* C in Fd-3m, Se on C's site, neutral: HSE06 (remark: from a small supercell, whose images affect the defect strongly; rough, as an atom is too loosely held to be harmonic; rough, as it relaxed to another structure than r2SCAN's; that move may be an artifact of one k-point; rough, as its distortion may be an artifact of one k-point) Se–C stretching force constant for the 2 nearest C neighbors 18.9 eV/Å², spring constant for stretching between selenium and the 3rd closest carbon atom 9.9 eV/Å², bond-stretching force constant k between Se and its 4th closest C atom 15.2 eV/Å²